TlAlO2 [R-3m]; DFT (r2SCAN); shear modulus: 65 GPa; Young's modulus: 168 GPa